Computed values

Crystal & Space group & System & Functional & Remark & Result \\
\hline
O9 Sr3 Ti2 Zr1 & P-3m1, No. 164 & (0001) in-plane biaxial strain of +1.2% & r2SCAN meta-GGA & - & volume per atom 12.9 Å³/atom \\
BaSrPt2Ge6 & Amm2 & -0.5% uniaxial strain along [001] & r2SCAN meta-GGA & without LO-TO splitting & highest phonon wavenumber at q = 0 (without LO–TO splitting) 232 cm⁻¹ \\
Ca1 La2 N1 Sn1 & P4/mmm, No. 123 & - & r2SCAN meta-GGA & - & volume per atom 25.7 Å³/atom \\
Be1 Cd1 Se1 Te1 & Pmm2, No. 25 & uniaxially strained by +1% along [001] & PBEsol0 & - & computed bandgap 2.37 eV \\